cubic perovskite BZO by PBE => lattice parameter along the a axis 4.224 Å, density 6.092 g/cc, mean nearest-neighbour (NN) spacing 2.287 Å, distance from zirconium to the closest atom in its first coordination shell 2.112 Å, longest Zr–X distance (X = first-shell neighbor) 2.112 Å [observed: a = 4.185 Å (cubic), density 6.26 g/cm³ (pycnometry)]
NbSrO$_2$Se (P4/mmm) by LDA => lattice parameter along the a axis 4.040 Å, unit-cell edge length c 5.109 Å, density 5.805 g/cc, mean nearest-neighbour (NN) spacing 2.294 Å, distance from niobium to the closest atom in its first coordination shell 2.020 Å, longest Nb–X distance (X = first-shell neighbor) 2.020 Å